| Crystal | Symmetry | Case | Theory | Mean atomic volume [A^3/atom] |
|---|---|---|---|---|
| DyAgCu4 | F-43m | -1% biaxial strain in the (111) plane | PET-OMat-S (machine-learned potential) | 15.0 |